NiCl$_2$* dissociation to NiCl* and Cl* on the Al/Ni-terminated NiAl(110) surface with 22.4 preadsorbed Ni atoms per nm² (A = 0.94 nm²) was studied in rev-vdW-DF2 (remark: this method missed its lab check on clean surfaces' barriers; the saddle has no imaginary mode on a rigid slab; the surface itself rearranges; the program warned about an electronic state; the layer rearranges into a higher form than its reference, and a lower one may exist; the saddle is mainly another motion than the bond's breaking), where its transition-state energy relative to the gas-phase reactant equals -3.75 eV and its transition-state energy relative to that on the clean surface, both referenced to the gas phase equals -0.88 eV.

Within PBEsol at r2SCAN's lattice, a nearest-neighbor Mn$_{Ga}$–F$_{N}$ pair in GaN (Cs geometry, charge q = +1) is found to have an average distance between the defect F atom and 3 neighboring Ga atoms of 2.152 angstrom.

the product complex of the gas-phase abstraction Cu(Me-amd) + O → Cu(CH3NC(CH2)NCH3) + OH (triplet; Me-amd: N,N'-dimethylacetamidinate) was studied in ωB97X-D3(BJ), where its molar entropy at 298 K and 1 bar referenced to the isolated reactants equals -118.2 J/(mol K), its additional inter-reactant Cu–O bond distance equals 1.78 angstrom, its Mayer bond order of the additional Cu–O bond between the two reactants equals 1.06, its net Hirshfeld charge on the first reactant moiety equals 0.50 e and its spin density summed over the first reactant's atoms equals 1.85.

Within r2SCAN, an O atom (bonded to 1 In and 2 Zn; 3.44 Å from the defect) at interstitial H (charge -1; as a hydroxyl; nearest metals Ga at 2.3 Å, Ga at 2.4 Å, In at 2.8 Å, In at 2.8 Å and Zn at 2.9 Å) in a-In–Ga–Zn–O with cation ratio In:Ga:Zn = 1:1:2 (remark: such values missed their lab check; a learned potential made the glass; it may ionize in a larger cell; metals trap two of the electrons, and in HSE06 such forms are almost never as stable as charge +1; includes a lasting rearrangement of the glass) is found to have a C_Q(¹⁷O) of 4.33 MHz and a quadrupolar asymmetry parameter η$_Q$ of 0.34.

AlMe2(OiPr) adsorbed on bare hexagonal La2O3(0001) (molecularly adsorbed at 0.83 per nm²) was studied in rev-vdW-DF2//r2SCAN+rVV10 (remark: not checked against measurements; counts from the monomer, though the vapour can be largely dimers), where its adsorption energy E$_{ads}$ (negative = exothermic) equals -2.67 eV.

Within r2SCAN, an O atom (bonded to 1 Ga and 3 Zn; 3.09 Å from the defect) at an O vacancy (charge +2; the missing O was bonded to 2 Ga and 1 Zn; nearest metals Ga at 1.6 Å, Ga at 2.0 Å, Zn at 2.4 Å, Ga at 3.3 Å and Zn at 3.3 Å) in a-In–Ga–Zn–O with cation ratio In:Ga:Zn = 1:3:6 (remark: not checked against measurements; a learned potential made the glass; includes a lasting rearrangement of the glass; without the cell's charged background, about 0.2 eV higher per unit of positive charge; with the core hole its sign may differ) is found to have an initial-state O 1s core-level shift (CLS) from the mean O binding energy in the defect-free film of 0.50 eV and a ΔE$_B$(O 1s, initial state) with respect to the same site in the defect-free cell of 0.10 eV.

A nearest-neighbor V$_{Y}$–Hf$_{Y}$ pair in cubic Y$_2$O$_3$ (lowest-energy structure taken separately for each charge) was studied in HSE06 (remark: not checked against measurements), where its E$_f$(strained) − E$_f$(unstrained) for q = -2 at E$_F$ = E$_{VBM}$, hydrostatic ΔV/V$_0$ = -1.5% equals 33 meV, its E$_f$(strained) − E$_f$(unstrained) for q = -2 at E$_F$ = E$_{VBM}$, hydrostatic ΔV/V$_0$ = +1.5% equals -44 meV, its ΔE$_f$ at -2% biaxial strain in the (001) plane, lowest-energy defect orientation, q = -2, E$_F$ = E$_{VBM}$ equals -124 meV, its ΔE$_f$ at +2% biaxial strain in the (001) plane, lowest-energy defect orientation, q = -2, E$_F$ = E$_{VBM}$ equals -276 meV, its ΔE$_{form}$ (-1% strain, uniaxial stress ∥ [110], q = -2, E$_F$ at VBM, most stable orientation) equals -63 meV and its ΔE$_{form}$ (+1% strain, uniaxial stress ∥ [110], q = -2, E$_F$ at VBM, most stable orientation) equals -84 meV.

Within harmonic transition-state theory on optB88-vdW//rev-vdW-DF2, the reaction Cu(iPr-amd)* → Cu* + iPr-amd* on Al-terminated θ-CuAl2(001) precovered with 16.4 H per nm² (1.83 nm² cell, iPr-amd: N,N'-diisopropylacetamidinate) (remark: the same calculation in rev-vdW-DF2 missed its lab check on clean surfaces' barriers; the surface itself rearranges; the layer rearranges into a higher form than its reference, and a lower one may exist; may include a further rebuilding of the surface; the barrier may be far too high, as the top wasn't joined to the reactant; any barrier to entering the layer is left out; no saddle, as the path falls straight to the products; may be too fast, as any rise to the separated fragments isn't counted) is found to have a log10 of the reactive sticking probability at 300 °C, assuming no blocking by the layer of 0.0.

Sb_Ta in a-Ta$_{50}$C$_{25}$N$_{25}$ (averaged over the different sites) was studied in RPBE on r2SCAN geometries (remark: not checked against measurements; a learned potential made the glass; some hops differ from the host atom's; only 1 site gave a value; sites were chosen for an easy hop of the host's atom), where its defect-pair binding energy with a neighbouring V_Ta (positive: attractive, negative: repulsive) equals 0.43 eV and its activation energy of the vacancy hop relative to that of Ta itself (difference in barriers minus vacancy binding) equals -0.73 eV.

Within LC-ωPBE, a silicon dangling bond back-bonded to three oxygen atoms near the interface of SiO$_2$ with Si$_{0.75}$Ge$_{0.25}$(001) coherently strained to Si (3.6 Å into the amorphous SiO2 from interface 2, total charge 0, reaction: Si• + NH3 → Si-NH2 + H) (remark: one path at one site in one model; the bonds that change differ from those named; more than one step, with one saddle converged; the products have a lower arrangement; not checked against measurements) is found to have a reverse barrier of 0.39 eV.

A Zn atom (bonded to 4 O; 2.54 Å from the defect) at interstitial H (charge +1; as a hydroxyl; nearest metals Zn at 2.4 Å, Zn at 2.5 Å, Ga at 2.6 Å, Zn at 2.7 Å and Ga at 3.0 Å) in amorphous gallium zinc oxide with an atomic Ga:Zn ratio of 2:1 was studied in r2SCAN (remark: such values missed their lab check; a learned potential made the glass; includes a lasting rearrangement of the glass), where its C_Q(⁶⁷Zn) equals 16.1 MHz and its quadrupolar asymmetry parameter η$_Q$ equals 0.59.

Ga replacing Al near the interface of an amorphous Al$_2$O$_3$ layer on amorphous InGa$_3$Zn$_2$O$_8$ (distance to interface 1 = 5.1 Å, in a-Al$_2$O$_3$, O coordination number 6) was studied in HSE06 (remark: one site in one model; shallow levels aren't counted), where its equilibrium charge state for E$_F$ = E$_{VBM}$ of a-InGa$_3$Zn$_2$O$_8$ equals 1 e and its defect charge state with the Fermi level at the conduction band edge of amorphous InGa$_3$Zn$_2$O$_8$ equals 0.00 e.

Within optB88-vdW//rev-vdW-DF2, the reaction Hf(N(CH3)2)3Cp(g) + SiHCl3(g) → HfSi(s) + 7/2 C2H4(g) + 3 HCN(g) + CH4(g) + 3 HCl(g) (remark: this method missed its lab check, putting depositions too far uphill) is found to have a ΔE$_{rxn}$ (electronic) of 9.48 eV, a Gibbs reaction energy at 200 °C, all gases at 1 bar each of 2.64 eV, a Gibbs reaction energy at 300 °C, all gases at 1 bar each of 1.37 eV and a Gibbs reaction energy at 400 °C, all gases at 1 bar each of 0.11 eV.

Within r2SCAN on r2SCAN+rVV10 geometries, a surface Co atom (bonded to 9 Co, and to N of the adsorbate; 0.1 Å above the adsorbate-free surface's top heavy atom; one of 3 alike) beside the adsorbed product of the step NMe2* → NMe* + CH3* (earlier: NMe2 is adsorbed alone) on Co(0001) (clean surface) (surface coverage 1.19 nm⁻²) (remark: the product may have lower forms) is found to have a Bader charge on Co in the ground state of 0.19 e, a Bader charge of Co with the core hole (hole charge included) of 0.05 e, a Co local magnetic moment (spin part, ground state) of 1.80 μ_B and a μ$_{spin}$(Co) with the core hole of 0.44 μ_B.

cyclo[C(CH)CCHCHCH] on the Si-terminated (021) surface of ZrSi$_2$ (c < a < b setting) was studied in rev-vdW-DF2, where its shortest interfacial C–Si bond, adsorbate C to surface Si equals 1.83 angstrom, its shortest interfacial C–Zr bond, adsorbate C to surface Zr equals 2.49 angstrom and its longest C-C bond length in the adsorbate equals 1.50 angstrom.

Within r2SCAN+rVV10, a Pca2_1 Hf$_{0.5}$Zr$_{0.5}$O$_2$ (101) slab in vacuum (8 cation layers) (each surface takes up 3 O as peroxide per 37 Å² cell, polar direction c, Hf and Zr ordered in alternate layers) (remark: the same calculation in HSE06 missed its lab check; the k-mesh can miss a band edge) is found to have an ionization energy (IE) from the bulk VBM at the face with positive polarization charge of 7.19 eV and an E$_{vac}$ − E$_{VBM}$(bulk) at the negative polar surface of 9.10 eV.